monoclinic Si₂TeSe₃ (Cm) was studied in r²SCAN + SOC, where its intrinsic thermopower at 900 K equals -438 μV K⁻¹.